First-principles data

Compound & Case & Functional & Remark & Result \\
\hline
Pbcn Hf0.5Zr0.5O2 (100) slab in vacuum (5 cation layers) & orientation given in the axes of a 4.9 × 5.7 × 5.2 Å cell, Hf planes alternating with Zr planes, both faces clean & one-shot HSE06 on r2SCAN+rVV10 orbitals and geometries & not checked against measurements; it may have no barrier to the lower form; only metastable & surface energy γ (mean of both faces) 1.89 J/m^2; total energy relative to the bulk m-phase (P21/c) 780.7 meV per cation \\
freestanding (001)-oriented film of θ-phase Al2O3 (C2/m, 5 cation layers thick) & bare slab, Miller indices for a 11.8 × 2.9 × 5.6 Å cell & LDA on r2SCAN+rVV10 geometries & not checked against measurements & surface energy γ (mean of both faces) 2.05 J/m^2; size of the vacuum-level shift from one face to the other 1.66 eV \\
a free-standing (211) film of 5 cation layers cut from antipolar orthorhombic (Pbca) ZrO2 & indexed on a 10.1 × 5.3 × 5.1 Å cell, at +1.5% biaxial strain, bare & PBEsol on r2SCAN+rVV10 geometries & not checked against measurements; it may have no barrier to the lower form; only metastable & surface energy γ (mean of both faces, relative to the equally strained crystal) 1.25 J/m^2; energy relative to the unstrained bulk monoclinic (P21/c) phase 430.7 meV per cation; size of the vacuum-level shift from one face to the other 0.00 eV \\